Relaxed structures from a DFT study of Pt(cyclo[CH2CH2CHCHCH2CHCHCH]) adsorbed on Pt(111)

They can include metastable forms and reference structures, such as a clean host or a free molecule. Learned potentials proposed many of the starting structures, and made any amorphous part.

A slab (C8H11Pt77), relaxed in rev-vdW-DF2 with the first 38 atoms held:
96
Lattice="12.1874 0 0 -6.0937 10.5546 0 0 0 25" pbc="T T F"
Pt 0 0 6
Pt 4.811 0.555 6
Pt 9.622 1.111 6
Pt 2.245 1.667 6
Pt 7.056 2.222 6
Pt -0.321 2.777 6
Pt 4.49 3.333 6
Pt 9.301 3.889 6
Pt 1.924 4.444 6
Pt 6.735 5 6
Pt -0.641 5.555 6
Pt 4.169 6.111 6
Pt -3.207 6.666 6
Pt 1.604 7.222 6
Pt 6.414 7.777 6
Pt -0.962 8.333 6
Pt 3.849 8.888 6
Pt -3.528 9.444 6
Pt 1.283 9.999 6
Pt 3.207 0.37 8.283
Pt 8.018 0.926 8.283
Pt 0.641 1.481 8.283
Pt 5.452 2.037 8.283
Pt 10.263 2.592 8.283
Pt 2.886 3.148 8.283
Pt 7.697 3.703 8.283
Pt 0.321 4.259 8.283
Pt 5.132 4.814 8.283
Pt -2.245 5.37 8.283
Pt 2.566 5.925 8.283
Pt 7.377 6.481 8.283
Pt 0 7.036 8.283
Pt 4.811 7.592 8.283
Pt -2.566 8.147 8.283
Pt 2.245 8.703 8.283
Pt -5.132 9.258 8.283
Pt -0.321 9.814 8.283
Pt 4.49 10.369 8.283
Pt 1.611 0.166 10.539
Pt 6.411 0.725 10.527
Pt 11.23 1.278 10.543
Pt 3.848 1.832 10.536
Pt 8.659 2.399 10.535
Pt 1.282 2.948 10.527
Pt 6.095 3.512 10.539
Pt -1.272 4.066 10.536
Pt 3.536 4.619 10.529
Pt 8.343 5.174 10.542
Pt 5.782 6.297 10.545
Pt -1.605 6.839 10.544
Pt 5.472 9.053 10.542
Pt -1.917 9.606 10.539
Pt 2.888 10.175 10.529
Pt 0.979 5.763 10.614
Pt 3.178 7.4 10.588
Pt -4.173 7.945 10.559
Pt 0.657 8.478 10.605
Pt 0.031 0.004 12.847
Pt 4.813 0.53 12.839
Pt 9.623 1.119 12.829
Pt 2.251 1.624 12.838
Pt 7.056 2.214 12.837
Pt -0.327 2.76 12.838
Pt 4.498 3.276 12.831
Pt 9.293 3.87 12.838
Pt 1.918 4.361 12.8
Pt 6.751 4.966 12.844
Pt -0.68 5.517 12.831
Pt 4.167 6.016 12.775
Pt -3.218 6.651 12.849
Pt -0.988 8.321 12.844
Pt 3.885 8.939 12.77
Pt -3.527 9.424 12.848
Pt 1.272 10.023 12.798
Pt 6.431 7.754 12.927
Pt 1.575 7.178 13.191
Pt 4.517 7.575 14.919
H 2.922 9.623 15.206
H 2.339 4.571 15.261
C 1.458 6.519 15.326
C 1.651 7.92 15.289
H 0.744 8.54 15.346
H 0.42 6.174 15.402
H 4.577 5.03 15.611
C 2.903 8.635 15.693
C 2.442 5.496 15.86
C 3.918 5.825 15.98
H 2.066 5.226 16.871
C 4.459 6.721 16.939
H 5.496 6.565 17.25
C 3.129 8.819 17.197
H 3.926 9.57 17.315
H 2.22 9.243 17.665
C 3.557 7.512 17.867
H 2.668 6.907 18.118
H 4.076 7.719 18.814

A slab (C8H11Pt77), relaxed in rev-vdW-DF2 with the first 38 atoms held:
96
Lattice="12.1874 0 0 -6.0937 10.5546 0 0 0 25" pbc="T T F"
Pt 0 0 6
Pt 4.811 0.555 6
Pt 9.622 1.111 6
Pt 2.245 1.667 6
Pt 7.056 2.222 6
Pt -0.321 2.777 6
Pt 4.49 3.333 6
Pt 9.301 3.889 6
Pt 1.924 4.444 6
Pt 6.735 5 6
Pt -0.641 5.555 6
Pt 4.169 6.111 6
Pt -3.207 6.666 6
Pt 1.604 7.222 6
Pt 6.414 7.777 6
Pt -0.962 8.333 6
Pt 3.849 8.888 6
Pt -3.528 9.444 6
Pt 1.283 9.999 6
Pt 3.207 0.37 8.283
Pt 8.018 0.926 8.283
Pt 0.641 1.481 8.283
Pt 5.452 2.037 8.283
Pt 10.263 2.592 8.283
Pt 2.886 3.148 8.283
Pt 7.697 3.703 8.283
Pt 0.321 4.259 8.283
Pt 5.132 4.814 8.283
Pt -2.245 5.37 8.283
Pt 2.566 5.925 8.283
Pt 7.377 6.481 8.283
Pt 0 7.036 8.283
Pt 4.811 7.592 8.283
Pt -2.566 8.147 8.283
Pt 2.245 8.703 8.283
Pt -5.132 9.258 8.283
Pt -0.321 9.814 8.283
Pt 4.49 10.369 8.283
Pt 1.61 0.171 10.548
Pt 6.417 0.725 10.548
Pt 11.23 1.284 10.54
Pt 3.852 1.835 10.547
Pt 8.661 2.393 10.541
Pt 1.287 2.948 10.543
Pt 6.098 3.502 10.541
Pt -1.28 4.063 10.544
Pt 3.532 4.615 10.543
Pt 8.347 5.179 10.55
Pt 0.969 5.728 10.542
Pt 5.779 6.283 10.543
Pt 3.212 7.395 10.544
Pt -4.165 7.959 10.549
Pt 0.645 8.504 10.549
Pt 5.456 9.061 10.545
Pt 2.889 10.17 10.543
Pt -1.592 6.848 10.551
Pt -1.916 9.616 10.558
Pt 9.634 1.091 12.839
Pt 2.251 1.66 12.843
Pt 7.067 2.202 12.845
Pt -0.31 2.758 12.842
Pt 4.495 3.319 12.841
Pt 9.312 3.845 12.845
Pt 1.934 4.428 12.841
Pt 6.724 4.965 12.842
Pt -0.622 5.526 12.836
Pt 4.17 6.093 12.841
Pt -3.226 6.585 12.819
Pt 1.619 7.205 12.842
Pt 6.403 7.753 12.841
Pt 3.859 8.874 12.843
Pt 1.304 9.988 12.847
Pt 6.099 10.542 12.839
Pt 4.829 0.557 12.852
Pt -0.913 8.328 12.877
Pt -3.529 9.46 12.854
Pt -2.669 8.112 14.926
H -1.628 5.782 15.617
H -4.655 9.656 15.64
H 8.431 4.845 15.702
C -2.366 6.381 16.168
H 5.961 8.004 16.225
C -4.198 8.806 16.171
C 7.013 7.698 16.307
C 8.544 5.638 16.468
C 7.244 6.386 16.512
H 6.37 5.738 16.638
H -0.802 7.701 16.819
C -1.877 7.501 16.876
H -2.888 10.152 17.22
H 8.674 5.085 17.422
C -3.513 9.274 17.455
C -2.642 8.148 18.014
H -4.273 9.607 18.186
H -3.279 7.396 18.508
H -1.943 8.533 18.769

A slab (C8H11Pt77), relaxed in rev-vdW-DF2 with the first 38 atoms held:
96
Lattice="12.1874 0 0 -6.0937 10.5546 0 0 0 25" pbc="T T F"
Pt 0 0 6
Pt 4.811 0.555 6
Pt 9.622 1.111 6
Pt 2.245 1.667 6
Pt 7.056 2.222 6
Pt -0.321 2.777 6
Pt 4.49 3.333 6
Pt 9.301 3.889 6
Pt 1.924 4.444 6
Pt 6.735 5 6
Pt -0.641 5.555 6
Pt 4.169 6.111 6
Pt -3.207 6.666 6
Pt 1.604 7.222 6
Pt 6.414 7.777 6
Pt -0.962 8.333 6
Pt 3.849 8.888 6
Pt -3.528 9.444 6
Pt 1.283 9.999 6
Pt 3.207 0.37 8.283
Pt 8.018 0.926 8.283
Pt 0.641 1.481 8.283
Pt 5.452 2.037 8.283
Pt 10.263 2.592 8.283
Pt 2.886 3.148 8.283
Pt 7.697 3.703 8.283
Pt 0.321 4.259 8.283
Pt 5.132 4.814 8.283
Pt -2.245 5.37 8.283
Pt 2.566 5.925 8.283
Pt 7.377 6.481 8.283
Pt 0 7.036 8.283
Pt 4.811 7.592 8.283
Pt -2.566 8.147 8.283
Pt 2.245 8.703 8.283
Pt -5.132 9.258 8.283
Pt -0.321 9.814 8.283
Pt 4.49 10.369 8.283
Pt 1.606 0.185 10.544
Pt 6.419 0.747 10.542
Pt 11.229 1.287 10.543
Pt 3.853 1.858 10.543
Pt 8.665 2.407 10.546
Pt 1.281 2.962 10.543
Pt -1.285 4.072 10.548
Pt 3.527 4.628 10.543
Pt 0.959 5.741 10.54
Pt 3.209 7.407 10.543
Pt 0.641 8.519 10.538
Pt -1.922 9.633 10.546
Pt 2.895 10.181 10.541
Pt 6.102 3.53 10.555
Pt 8.34 5.185 10.562
Pt 5.777 6.293 10.558
Pt -1.613 6.852 10.557
Pt -4.166 7.964 10.556
Pt 5.466 9.056 10.562
Pt 0.006 0.015 12.845
Pt 4.822 0.571 12.841
Pt 9.628 1.12 12.843
Pt 2.253 1.685 12.841
Pt 7.064 2.233 12.841
Pt -0.313 2.783 12.841
Pt 4.488 3.341 12.846
Pt 9.315 3.885 12.85
Pt 1.922 4.453 12.838
Pt -0.619 5.562 12.844
Pt 4.141 6.119 12.836
Pt 1.61 7.239 12.841
Pt -0.933 8.357 12.845
Pt 3.847 8.905 12.846
Pt -3.513 9.48 12.841
Pt 1.292 10.014 12.837
Pt 6.709 4.977 12.881
Pt -3.129 6.694 12.852
Pt 6.392 7.807 12.878
Pt 7.478 6.505 14.878
H 4.759 6.754 15.477
H -3.448 8.816 15.819
H -2.158 6.799 15.87
H 5.731 4.676 15.978
C 5.604 6.786 16.177
H 5.503 8.894 16.166
C -3.917 7.979 16.349
C -3.136 6.779 16.363
H 9.171 4.648 16.468
C 6.161 5.547 16.481
C 8.54 5.508 16.707
C 5.786 8.105 16.881
C 7.217 8.364 17.375
C 7.261 5.248 17.484
H -4.863 9.437 17.592
H 5.068 8.174 17.721
H 7.215 4.189 17.77
H 7.406 7.839 18.321
H 7.186 5.841 18.405

A slab (C8H11Pt77), relaxed in rev-vdW-DF2 with the first 38 atoms held:
96
Lattice="12.1874 0 0 -6.0937 10.5546 0 0 0 25" pbc="T T F"
Pt 0 0 6
Pt 4.811 0.555 6
Pt 9.622 1.111 6
Pt 2.245 1.667 6
Pt 7.056 2.222 6
Pt -0.321 2.777 6
Pt 4.49 3.333 6
Pt 9.301 3.889 6
Pt 1.924 4.444 6
Pt 6.735 5 6
Pt -0.641 5.555 6
Pt 4.169 6.111 6
Pt -3.207 6.666 6
Pt 1.604 7.222 6
Pt 6.414 7.777 6
Pt -0.962 8.333 6
Pt 3.849 8.888 6
Pt -3.528 9.444 6
Pt 1.283 9.999 6
Pt 3.207 0.37 8.283
Pt 8.018 0.926 8.283
Pt 0.641 1.481 8.283
Pt 5.452 2.037 8.283
Pt 10.263 2.592 8.283
Pt 2.886 3.148 8.283
Pt 7.697 3.703 8.283
Pt 0.321 4.259 8.283
Pt 5.132 4.814 8.283
Pt -2.245 5.37 8.283
Pt 2.566 5.925 8.283
Pt 7.377 6.481 8.283
Pt 0 7.036 8.283
Pt 4.811 7.592 8.283
Pt -2.566 8.147 8.283
Pt 2.245 8.703 8.283
Pt -5.132 9.258 8.283
Pt -0.321 9.814 8.283
Pt 4.49 10.369 8.283
Pt 1.585 0.191 10.549
Pt 6.417 0.741 10.535
Pt 3.836 1.849 10.544
Pt 8.667 2.409 10.546
Pt 1.269 2.962 10.546
Pt 6.094 3.514 10.531
Pt -1.291 4.062 10.549
Pt 3.515 4.623 10.536
Pt 0.939 5.739 10.541
Pt 5.771 6.292 10.533
Pt 3.202 7.405 10.539
Pt 0.64 8.511 10.528
Pt 5.455 9.081 10.548
Pt -1.919 9.629 10.528
Pt 2.887 10.186 10.539
Pt 11.231 1.276 10.575
Pt 8.348 5.203 10.592
Pt -1.637 6.838 10.593
Pt -4.146 7.946 10.578
Pt 4.832 0.576 12.829
Pt 7.051 2.219 12.838
Pt 4.479 3.338 12.834
Pt 1.907 4.451 12.84
Pt 6.721 4.965 12.824
Pt 4.134 6.099 12.826
Pt 1.585 7.218 12.835
Pt 6.367 7.742 12.771
Pt -0.952 8.332 12.803
Pt 3.812 8.89 12.838
Pt -3.48 9.528 12.773
Pt 1.282 10.003 12.834
Pt 9.616 1.105 12.854
Pt 2.231 1.711 12.854
Pt -0.335 2.774 12.851
Pt 9.294 3.873 12.858
Pt -0.656 5.551 12.851
Pt 6.061 10.543 12.96
Pt -3.245 6.625 13.141
Pt -4.849 9.135 14.913
H -2.077 8.542 15.014
H 5.679 6.982 15.075
C -3.288 6.754 15.301
H 7.249 5.368 15.512
H -2.461 6.061 15.532
C -2.948 8.17 15.57
C 6.448 7.332 15.777
C 7.577 6.323 15.959
H 5.02 8.785 16.377
C 6.035 8.423 16.578
C -3.43 9.052 16.58
H -2.921 10.024 16.582
H 7.76 6.117 17.028
C -4.044 8.653 17.911
C 6.623 8.836 17.899
H 6.376 9.896 18.068
H -3.776 7.617 18.157
H 6.147 8.271 18.722
H -3.6 9.281 18.698

A slab (C8H11Pt77), relaxed in rev-vdW-DF2 with the first 38 atoms held:
96
Lattice="12.1874 0 0 -6.0937 10.5546 0 0 0 25" pbc="T T F"
Pt 0 0 6
Pt 4.811 0.555 6
Pt 9.622 1.111 6
Pt 2.245 1.667 6
Pt 7.056 2.222 6
Pt -0.321 2.777 6
Pt 4.49 3.333 6
Pt 9.301 3.889 6
Pt 1.924 4.444 6
Pt 6.735 5 6
Pt -0.641 5.555 6
Pt 4.169 6.111 6
Pt -3.207 6.666 6
Pt 1.604 7.222 6
Pt 6.414 7.777 6
Pt -0.962 8.333 6
Pt 3.849 8.888 6
Pt -3.528 9.444 6
Pt 1.283 9.999 6
Pt 3.207 0.37 8.283
Pt 8.018 0.926 8.283
Pt 0.641 1.481 8.283
Pt 5.452 2.037 8.283
Pt 10.263 2.592 8.283
Pt 2.886 3.148 8.283
Pt 7.697 3.703 8.283
Pt 0.321 4.259 8.283
Pt 5.132 4.814 8.283
Pt -2.245 5.37 8.283
Pt 2.566 5.925 8.283
Pt 7.377 6.481 8.283
Pt 0 7.036 8.283
Pt 4.811 7.592 8.283
Pt -2.566 8.147 8.283
Pt 2.245 8.703 8.283
Pt -5.132 9.258 8.283
Pt -0.321 9.814 8.283
Pt 4.49 10.369 8.283
Pt 1.605 0.183 10.55
Pt 6.408 0.744 10.541
Pt 11.224 1.292 10.549
Pt 3.843 1.855 10.544
Pt 8.654 2.414 10.542
Pt 1.275 2.966 10.542
Pt 6.087 3.524 10.543
Pt -1.293 4.079 10.542
Pt 3.521 4.633 10.544
Pt 8.332 5.191 10.548
Pt 0.953 5.744 10.543
Pt 5.768 6.299 10.547
Pt -1.613 6.857 10.546
Pt 3.199 7.408 10.542
Pt 0.633 8.523 10.543
Pt 2.882 10.188 10.544
Pt -4.176 7.964 10.56
Pt 5.451 9.064 10.551
Pt -1.933 9.631 10.55
Pt 12.133 0.076 12.82
Pt 4.802 0.576 12.84
Pt 9.587 1.145 12.846
Pt 2.234 1.709 12.837
Pt 7.041 2.241 12.84
Pt -0.339 2.825 12.843
Pt 4.479 3.352 12.842
Pt 9.285 3.91 12.848
Pt 1.914 4.473 12.841
Pt 6.724 5.009 12.845
Pt -0.651 5.578 12.843
Pt 4.157 6.129 12.84
Pt 1.59 7.243 12.84
Pt -0.965 8.35 12.844
Pt 3.82 8.905 12.834
Pt 1.268 10.022 12.842
Pt -3.208 6.669 12.853
Pt 6.395 7.759 12.877
Pt -3.508 9.458 12.863
Pt -5.106 9.391 14.932
H 4.517 9.49 15.582
H 10.693 1.259 15.655
H -2.866 10.517 15.667
C 5.371 9.896 16.143
H 2.421 2.105 16.222
C -3.838 10.484 16.184
C 1.685 1.293 16.299
C 11.35 0.817 16.431
C 0.402 1.661 16.483
H 0.199 2.731 16.597
H 5.861 7.918 16.82
C 6.153 8.972 16.872
H -3.211 8.732 17.265
H 10.784 0.946 17.378
C -3.734 9.678 17.48
C -5.136 9.389 18.02
H -3.118 10.228 18.216
H -5.543 10.293 18.501
H 7.082 8.597 18.781

A slab (C8H11Pt77), relaxed in rev-vdW-DF2 with the first 38 atoms held:
96
Lattice="12.1874 0 0 -6.0937 10.5546 0 0 0 25" pbc="T T F"
Pt 0 0 6
Pt 4.811 0.555 6
Pt 9.622 1.111 6
Pt 2.245 1.667 6
Pt 7.056 2.222 6
Pt -0.321 2.777 6
Pt 4.49 3.333 6
Pt 9.301 3.889 6
Pt 1.924 4.444 6
Pt 6.735 5 6
Pt -0.641 5.555 6
Pt 4.169 6.111 6
Pt -3.207 6.666 6
Pt 1.604 7.222 6
Pt 6.414 7.777 6
Pt -0.962 8.333 6
Pt 3.849 8.888 6
Pt -3.528 9.444 6
Pt 1.283 9.999 6
Pt 3.207 0.37 8.283
Pt 8.018 0.926 8.283
Pt 0.641 1.481 8.283
Pt 5.452 2.037 8.283
Pt 10.263 2.592 8.283
Pt 2.886 3.148 8.283
Pt 7.697 3.703 8.283
Pt 0.321 4.259 8.283
Pt 5.132 4.814 8.283
Pt -2.245 5.37 8.283
Pt 2.566 5.925 8.283
Pt 7.377 6.481 8.283
Pt 0 7.036 8.283
Pt 4.811 7.592 8.283
Pt -2.566 8.147 8.283
Pt 2.245 8.703 8.283
Pt -5.132 9.258 8.283
Pt -0.321 9.814 8.283
Pt 4.49 10.369 8.283
Pt 1.597 0.187 10.548
Pt 6.404 0.737 10.534
Pt 3.842 1.861 10.54
Pt 1.289 2.966 10.547
Pt 6.093 3.507 10.537
Pt -1.285 4.06 10.544
Pt 8.337 5.17 10.535
Pt 0.958 5.726 10.536
Pt -1.617 6.844 10.535
Pt 0.636 8.508 10.535
Pt -1.94 9.621 10.534
Pt 2.882 10.19 10.531
Pt 11.219 1.287 10.562
Pt 8.663 2.39 10.554
Pt 3.549 4.664 10.601
Pt 5.764 6.293 10.573
Pt 3.212 7.388 10.552
Pt -4.201 7.946 10.581
Pt 5.472 9.065 10.562
Pt 3.775 8.83 12.732
Pt 4.804 0.552 12.83
Pt 2.258 1.673 12.843
Pt 7.061 2.199 12.839
Pt -0.317 2.79 12.847
Pt 4.492 3.331 12.846
Pt 9.307 3.865 12.841
Pt 1.931 4.447 12.848
Pt 6.752 4.952 12.813
Pt -0.648 5.549 12.835
Pt -3.205 6.645 12.836
Pt 1.555 7.197 12.825
Pt -0.987 8.327 12.831
Pt -3.532 9.437 12.829
Pt 1.244 9.996 12.824
Pt 0.032 0.029 12.866
Pt 9.621 1.099 12.923
Pt 6.41 7.734 12.981
Pt 4.183 6.129 13.086
Pt 4.633 9.982 14.917
C 5.992 7.426 15.037
C 4.709 6.636 15.1
H 6.86 6.786 15.289
H 4.898 5.6 15.426
H 2.257 8.916 15.401
H 2.631 6.667 15.648
H -5.178 9.248 15.557
C 6.063 8.732 15.783
C 3.546 7.212 15.929
C 3.211 8.698 15.896
C 3.662 9.69 16.811
H 3.751 6.928 16.98
H 2.99 10.536 16.989
C 5.865 8.579 17.314
H 5.674 7.523 17.553
H 6.81 8.838 17.815
C 4.731 9.465 17.849
H 5.129 10.449 18.142
H 4.29 9.029 18.766
